Simulation summary

DFT-PBEsol gives the hexagonal tantalum disilicide(0001) surface (film 6.6 angstroms in thickness) an electron work function of 4.26 eV. Experimentally, TaSi2 (P6222) has a work function of 4.71 eV (298 K).
DFT-PBEsol predicts that the neutral strontium vacancy (Vac_Sr) (site 1 of 3) in Sr3VMnO8 (R3m) (26-atom supercell, referenced to the pure elements) has a defect formation energy of 7.02 eV.
DFT-PBE gives wurtzite copper(I) iodide an a of 4.310 Å, a c lattice constant of 7.090 Å, a theoretical density of 5.545 g/cm3, a mean nearest-neighbor separation of 2.644 Å and a shortest nearest-neighbor distance of 2.644 Å. In experiments on CuI (P63mc), a = 4.31 Å (β (wurtzite), high-temperature phase, stable 402-440 C, high-temperature X-ray diffraction). In experiments on CuI (marshite, F-43m), the density is 5.71 g/cm³ (X-ray density).
DFT-PBEsol predicts that the (100) facet of LaTaO4 (lanthanum tantalate) (I-4m2) (film 6.0 angstroms in thickness) has an E_vac − E_CBM of 3.43 eV.